Computed values

Calculations on titanium-site tungsten (WTi) (site 1 of 3) in trigonal NbTi₅C₆ (P-3m1) (substituted fraction x = 1/20) with r²SCAN+D3(BJ) (remark: doubtful: it includes the strain energy of another functional's geometry) yield an energy of substitution of 1.36 eV.
Calculations on sulfur-site bromine (BrS) (site 1 of 3) in monoclinic Ti₄PdS₈ (C2/m) (substituted fraction x = 1/16) with TM yield a density of states within about 0.4 eV of the Fermi energy of 0.436 states/eV per atom.
Calculations on orthorhombic ordered Sn₀.₅Ge₀.₅SSe (P222) with rVV10 yield a CBM effective mass of 0.52 mₑ.
With DFT (r2SCAN), we obtain for the (001) tetragonal Ti₂Rh surface (I4/mmm) (4.8 Å slab) a density of states within about 0.2 eV of the Fermi energy of 1.512 states/eV per atom.
Calculations on a neutral interstitial nitrogen atom (Nᵢ) in rhombohedral Nb₇Ir₆ (R-3m) (52-atom supercell) with DFT (r2SCAN) yield a density of states within about 0.4 eV of the Fermi energy of 0.752 states/eV per atom.
Calculations on the (10-10) hexagonal Ti₆CoS₂ surface (P-62m) (5.8 Å slab) with vdW-DF-cx yield a density of states within about 0.2 eV of the Fermi energy of 1.267 states/eV per atom.
Calculations on a neutral indium monovacancy (VIn) (next to 3 Cu, 6 In and 2 Ni) in trigonal NiCuIn₃ (P3m1) (30-atom supercell) with DFT (r2SCAN) (remark: doubtful) yield a density of states within about 0.4 eV of the Fermi energy of 0.294 states/eV per atom.
Calculations on monoclinic YHo₂Cs₃Se₆ (C2/m) with PBEsol+SOC (remark: not the ground state) yield a maximum spin magnetic moment on a single atom of 3.604 μ_B and a max. abs. orbital moment on a single atom of 3.356 μ_B.